alpha-Al2O3 (R-3c), (Zn_Al–V_Al) defect complex, charge -2, spin 1, about C1 symmetry, nucleus: Al with 6 O at 1.83 to 1.99 Å, 1.92 Å from the atom with the most spin by PBEsol on HSE06 geometries → quadrupole coupling eQVzz/h of ²⁷Al 3.42 MHz, net spin on the atom (in its Voronoi cell) -0.003 electrons
wurtzite AlN (P63mc), Mg on Al's site next to Ti on Al's site, charge -1, spin 1/2, about Cs symmetry, nucleus: Al with 4 N at 1.87 to 1.91 Å, 3.18 Å from the atom with the most spin, mean of 2 alike by PBEsol on HSE06 geometries → quadrupole coupling eQVzz/h of ²⁷Al -2.63 MHz, net spin on the atom (in its Voronoi cell) 0.011 electrons